DFT results

compound; space group; case; functional; result
Rb2Po; I4/mmm; -; DFT-r2SCAN; low-frequency dielectric constant 5.7
Ni₂CuGa; P4/mmm; +6.75% [110]/[001] shear strain; DFT-PBEsol; lowest ω_opt(Γ) (< 0 if imaginary) 157.6 cm-1